DFT results

At the r²SCAN level, Zr6NbRh5 in Immm shows a bare conduction-electron plasma energy Ep of 3.67 eV, a smallest principal value of unscreened ħω_p of 3.22 eV, an energy of the lowest-lying plasmon of 11.71 eV, a plasmonic quality factor −ε1/ε2 at 633 nm of 0.26, a total solar absorptance of an opaque surface of 37 % and a visible light transmittance of a 10 nm film of 22 %.
According to r²SCAN+U, TlMn3O8 in C2/m has a μ_Tl of -0.04 Bohr magnetons.